Simulation summary

formula	space group	theory	result
BaSr2As	R3m	r²SCAN+rVV10	average volume of barium atoms by Bader partitioning 84.9 Å^3; average volume of strontium atoms by Bader partitioning 27.2 Å^3; average volume of arsenic atoms by Bader partitioning 52.0 Å^3
Zr2MnRh	P4/mmm	r2SCAN meta-GGA	average volume of zirconium atoms by Bader partitioning 15.0 Å^3; average volume of manganese atoms by Bader partitioning 18.3 Å^3; average volume of rhodium atoms by Bader partitioning 23.1 Å^3
Sc3MoB7	Cmcm	r2SCAN meta-GGA	average volume of scandium atoms by Bader partitioning 9.9 Å^3; average volume of molybdenum atoms by Bader partitioning 12.6 Å^3; average volume of boron atoms by Bader partitioning 10.3 Å^3
La2CoGaO6	R-3	r²SCAN+U	average volume of lanthanum atoms by Bader partitioning 16.9 Å^3; average volume of cobalt atoms by Bader partitioning 7.0 Å^3; average volume of gallium atoms by Bader partitioning 6.5 Å^3; average volume of oxygen atoms by Bader partitioning 11.0 Å^3
RbAgMnSe2	Cmme	r²SCAN+rVV10	average volume of rubidium atoms by Bader partitioning 28.3 Å^3; average volume of silver atoms by Bader partitioning 23.3 Å^3; average volume of manganese atoms by Bader partitioning 13.9 Å^3; average volume of selenium atoms by Bader partitioning 33.8 Å^3
Ca3Ga4Ge2	C2/m	r2SCAN meta-GGA	average volume of calcium atoms by Bader partitioning 14.9 Å^3; average volume of gallium atoms by Bader partitioning 24.3 Å^3; average volume of germanium atoms by Bader partitioning 30.1 Å^3
Sc4As2PS	P2/m	r2SCAN meta-GGA	average volume of scandium atoms by Bader partitioning 10.8 Å^3; average volume of arsenic atoms by Bader partitioning 29.0 Å^3; average volume of phosphorus atoms by Bader partitioning 27.8 Å^3; average volume of sulfur atoms by Bader partitioning 25.9 Å^3
Fr2NaScBr6	Fm-3m	r²SCAN+rVV10	average volume of francium atoms by Bader partitioning 42.5 Å^3; average volume of sodium atoms by Bader partitioning 9.1 Å^3; average volume of scandium atoms by Bader partitioning 10.3 Å^3; average volume of bromine atoms by Bader partitioning 38.7 Å^3
Zr3B4	Immm	r2SCAN meta-GGA	average volume of zirconium atoms by Bader partitioning 13.7 Å^3; average volume of boron atoms by Bader partitioning 11.0 Å^3
monoclinic Li3TiF6	-	r²SCAN+U	average volume of lithium atoms by Bader partitioning 3.0 Å^3; average volume of titanium atoms by Bader partitioning 8.0 Å^3; average volume of fluorine atoms by Bader partitioning 14.5 Å^3
KMg3Pd(AsO4)3	C2/c	r2SCAN meta-GGA	average volume of potassium atoms by Bader partitioning 17.2 Å^3; average volume of magnesium atoms by Bader partitioning 4.8 Å^3; average volume of palladium atoms by Bader partitioning 18.0 Å^3; average volume of arsenic atoms by Bader partitioning 7.4 Å^3; average volume of oxygen atoms by Bader partitioning 14.4 Å^3
Ca4SnS5	I4/mmm	r2SCAN meta-GGA	average volume of calcium atoms by Bader partitioning 13.4 Å^3; average volume of tin atoms by Bader partitioning 21.7 Å^3; average volume of sulfur atoms by Bader partitioning 31.9 Å^3